Calculated properties

1. Al₃N₂Sb in P3m1: PET-OMAD-S (machine-learned potential) heat of formation -0.79 eV atom⁻¹
2. Ag₂CuRu in I4̄m2: LDA (remark: doubtful: it includes the strain energy of another functional's geometry) heat of formation 0.58 eV atom⁻¹
3. Mg₅ScPd₃Zn₃ in Imm2: r2SCAN heat of formation -0.45 eV atom⁻¹
4. Hf₅BN₄ in I4/m: r2SCAN heat of formation -1.72 eV atom⁻¹
5. TiMoS3Se in Cm: optB88-vdW (remark: doubtful: it includes the strain energy of another functional's geometry) heat of formation -1.12 eV atom⁻¹
6. LiMgIrSn in F-43m: PBEsol heat of formation -0.46 eV atom⁻¹
7. InGaPSb in R3m: PBEsol heat of formation -0.11 eV atom⁻¹
8. LiZnAsO₄ in I4̄: AM05 heat of formation -1.47 eV atom⁻¹
9. Mo₂P₃ in P6̄m2: rev-vdW-DF2 heat of formation -0.58 eV atom⁻¹
10. Hf₄ZnO₂S in P6̄m2: vdW-DF2 (remark: doubtful: it includes the strain energy of another functional's geometry) heat of formation -1.41 eV atom⁻¹
11. ZnGe2 in Fm-3m: r2SCAN heat of formation 0.32 eV atom⁻¹
12. Ti₂PtPdGa₂ in P6̄m2: TM heat of formation -0.77 eV atom⁻¹
13. Sr₄AgAu₃Bi₄ in Cm: vdW-DF-cx (remark: doubtful: it includes the strain energy of another functional's geometry) heat of formation -0.70 eV atom⁻¹
14. Rb3ClI2 in P-3m1: r2SCAN heat of formation -1.96 eV atom⁻¹
15. MgZr2Au in P4mm: WC heat of formation -0.33 eV atom⁻¹
16. HgGaAlTe₄ in I4̄: r2SCAN heat of formation -0.43 eV atom⁻¹
17. Ti₆Zn₄AlCd in C2/m: optPBE-vdW (remark: doubtful) heat of formation -0.18 eV atom⁻¹
18. B₂Al₃P₃Sb₂ in R3m: r2SCAN heat of formation -0.09 eV atom⁻¹
19. VPd3Cu2 in P4/mmm: r2SCAN heat of formation -0.16 eV atom⁻¹
20. PbGe₃Si₂N₈ in R3m: PBEsol heat of formation -0.16 eV atom⁻¹
21. AuIn₂ in I4/mcm: HSE06 heat of formation -0.18 eV atom⁻¹; vs experiment: AuIn2 (Fm-3m): formation enthalpy = -18 kcal/mol, or -0.26 eV/atom (298.15 K)
22. ZrIn₂Ga in I4/mmm: PBEsol+SOC (remark: doubtful: it includes the strain energy of another functional's geometry) heat of formation -0.38 eV atom⁻¹
23. Nb2WMoC4 in P3m1: r2SCAN+SOC heat of formation -0.22 eV atom⁻¹
24. CsRb2InBr3Cl in Pm: PET-OMat-S (machine-learned potential) heat of formation -1.65 eV atom⁻¹